HSEsol predicts that a rutile SnO2(001) slab (d_slab = 4.9 Å) has an electron affinity of 5.68 eV. Measurements on SnO2 (P42/mnm) find an electron affinity of 4.8 eV.
DFT (PBE) gives an ordered Sc0.8In0.2N(010) slab (Immm) (d_slab = 4.6 Å) an electron affinity of 2.81 eV.
DFT (PBEsol) gives the (11-20) surface of GaAlN2 (P3m1) (9.4 Å film) an electron affinity of 3.55 eV.
rSCAN predicts that a RbNaHI(110) slab (P4mm) (d_slab = 12.3 Å) has an electron affinity of 1.37 eV.
DFT (PBEsol) predicts that the (110) surface of Ba2YTaO6 (Fm-3m) (11.9 Å film) has an electron affinity of 2.74 eV.
rVV10 predicts that a Mg2CdO3(010) slab (Immm) (d_slab = 8.9 Å) has an electron affinity of 3.40 eV.
PBEsol+U gives an orthorhombic ZnAs(001) slab (d_slab = 11.5 Å) an electron affinity of 4.16 eV.
r2SCAN meta-GGA gives a freestanding sheet of PbSeO3 an electron affinity of 1.86 eV.